Simulation summary

* Pd3Ni4 in Immm: MACE-MPA-0 (machine-learned potential) (remark: without LO-TO splitting) highest-frequency Γ mode without LO–TO splitting 222 cm-1
* HfCrAl6 in P4/mmm: DFT-r2SCAN (remark: doubtful; without LO-TO splitting) highest-frequency Γ mode without LO–TO splitting 351 cm-1
* Mg3ZnSe2Te2 in Pmm2: DFT-PBEsol (remark: without LO-TO splitting) highest-frequency Γ mode without LO–TO splitting 290 cm-1
* IrGe<sub>2</sub> in Fm-3m: MACE-MPA-0 (machine-learned potential) (remark: without LO-TO splitting) highest-frequency Γ mode without LO–TO splitting 178 cm-1
* BaPt2P in I41/amd: DFT-HSE06 (remark: without LO-TO splitting) highest-frequency Γ mode without LO–TO splitting 499 cm-1
* Na<sub>2</sub>Nb<sub>2</sub>Se<sub>3</sub>Te in P3m1: DFT-r2SCAN (remark: without LO-TO splitting) highest-frequency Γ mode without LO–TO splitting 301 cm-1
* MgCd<sub>2</sub>ZnS<sub>4</sub> in P-42m: GAM (remark: without LO-TO splitting) highest-frequency Γ mode without LO–TO splitting 307 cm-1
* RbAgBr3 in I4/m: PET-MAD-S 1.6 (machine-learned potential) (remark: without LO-TO splitting) highest-frequency Γ mode without LO–TO splitting 197 cm-1
* MnTaMoIr in F-43m: DFT-PBEsol (remark: without LO-TO splitting) highest-frequency Γ mode without LO–TO splitting 199 cm-1
* BaMnAlIn2 in P4/mmm: DFT-r2SCAN (remark: without LO-TO splitting) highest-frequency Γ mode without LO–TO splitting 377 cm-1
* Mg<sub>3</sub>Cu<sub>2</sub>In<sub>2</sub> in R-3m: MACE-MPA-0 (machine-learned potential) (remark: without LO-TO splitting) highest-frequency Γ mode without LO–TO splitting 259 cm-1
* V<sub>3</sub>Ta<sub>5</sub> in P4/mmm: PET-OMat-S (machine-learned potential) (remark: without LO-TO splitting) highest-frequency Γ mode without LO–TO splitting 215 cm-1
* LaRuPb in P4/nmm: DFT-PBEsol (remark: without LO-TO splitting) highest-frequency Γ mode without LO–TO splitting 167 cm-1
* FeZnGe<sub>2</sub>O<sub>6</sub> in R3: PET-OMat-S (machine-learned potential) (remark: without LO-TO splitting) highest-frequency Γ mode without LO–TO splitting 652 cm-1
* Sr<sub>3</sub>Bi<sub>2</sub>O<sub>4</sub>Te<sub>2</sub> in R-3m: HSE06+D3(BJ) (remark: without LO-TO splitting) highest-frequency Γ mode without LO–TO splitting 427 cm-1
* XeC<sub>2</sub>O<sub>4</sub>F<sub>2</sub> in C2/m, at 1.5 GPa: PET-OMat-S+D3(BJ) (machine-learned potential) (remark: without LO-TO splitting) highest-frequency Γ mode without LO–TO splitting 2355 cm-1
* Co<sub>7</sub>GeSi<sub>6</sub> in P4/mmm: SevenNet-0 (machine-learned potential) (remark: without LO-TO splitting) highest-frequency Γ mode without LO–TO splitting 363 cm-1
* C4H6I2N2Zn in Cmcm: r2SCAN+D3(BJ) (remark: without LO-TO splitting) highest-frequency Γ mode without LO–TO splitting 3143 cm-1
* CoPdN<sub>3</sub> in R3c: PET-OMAD-S (machine-learned potential) (remark: without LO-TO splitting) highest-frequency Γ mode without LO–TO splitting 711 cm-1
* C<sub>18</sub>H<sub>10</sub>Cl<sub>2</sub>N<sub>2</sub>O<sub>4</sub> in P2<sub>1</sub>/c: rVV10 (remark: without LO-TO splitting) highest-frequency Γ mode without LO–TO splitting 3145 cm-1
* Cs<sub>2</sub>Li<sub>2</sub>RhO<sub>4</sub> in Immm: SevenNet-l3i5 (machine-learned potential) (remark: without LO-TO splitting) highest-frequency Γ mode without LO–TO splitting 811 cm-1
* TaGeW<sub>2</sub>Si<sub>2</sub> in Amm2: PET-OMAD-S (machine-learned potential) (remark: without LO-TO splitting) highest-frequency Γ mode without LO–TO splitting 404 cm-1
* AlInS2 in R3m: PET-OMAD-S (machine-learned potential) (remark: without LO-TO splitting) highest-frequency Γ mode without LO–TO splitting 395 cm-1
* MgSn<sub>4</sub>Se<sub>5</sub> in R-3m: PET-OMat-S (machine-learned potential) (remark: without LO-TO splitting) highest-frequency Γ mode without LO–TO splitting 228 cm-1